Crystal; Theory; Remark; Energy of reaction with all species adsorbed separately [eV]
the reaction MoNI3* → MoNI2* + I* on Mo/N-terminated β-Mo2N(001); optB88-vdW//rev-vdW-DF2; "this method puts whole depositions too far uphill; the program warned about an electronic state"; -0.40